formula & symmetry & case & method & remark & surface energy [J/m²] \\
\hline
Ta$_2$HfC$_3$ & Immm & (0 1 0) slab, slab thickness = 6.7 Å & MACE-MPA-0 (machine-learned potential) & - & 2.0 \\
ordered Mg$_{0.5}$Zn$_{0.5}$O & R3m & (11$\bar{2}$0) slab, slab thickness = 8.1 Å & DFT-PBEsol & - & 1.2 \\
IrO$_2$ & P4$_2$/mnm & (0 0 1) slab, slab thickness = 7.9 Å & SevenNet-0 (machine-learned potential) & - & 1.7 \\
ordered TaAs$_{1.5}$P$_{0.5}$ & Cm & (0 1 0) slab, slab thickness = 5.0 Å & DFT-r2SCAN & doubtful: it includes the strain energy of another functional's geometry & 1.8 \\
Pt$_4$Pd$_2$Ge$_3$ & Amm2 & (0 1 0) slab, slab thickness = 11.6 Å & DFT-PBE & doubtful: it includes the strain energy of another functional's geometry & 1.2 \\
rock salt BaO & - & (0 0 1) slab, slab thickness = 16.8 Å & DFT-PBE & doubtful: it includes the strain energy of another functional's geometry & 0.3 \\
AgLi$_2$ & R3m & (11$\bar{2}$0) slab, slab thickness = 5.9 Å & DFT-PBEsol & doubtful: it includes the strain energy of another functional's geometry & 0.6 \\
ferroelectric NbLiO$_3$ & - & (11$\bar{2}$0) slab, slab thickness = 7.6 Å & DFT-PBEsol & doubtful: it includes the strain energy of another functional's geometry & 1.2 \\